Simulation summary

| formula | space group | case | measured | method | result |
|---|---|---|---|---|---|
| CaNd3O | No. 221 | - | - | PET-OMat, Reuss's bound at 300 K, on a structure that the potential relaxed and DFT didn't | KR (300 K, MLIP) 46.1 GPa |
| PbTh2ON | I-4m2 | - | - | r²SCAN | V/N 22.2 Å³/atom |
| LiIn3Bi | No. 99 | compare: mixture | - | RPBE against the same mixture | RPBE energy relative to the mixture of competing phases -1 meV/atom |
| NaMnP | No. 129 | - | ordered moment = 3.65 μB (PbFCl type, for Mn, extrapolated to 0 K) | r²SCAN | max. atomic moment 3.76 Bohr magnetons; magnetization 0.00 T; E(lowest non-FM order) − E(FM) -543 meV per magnetic atom |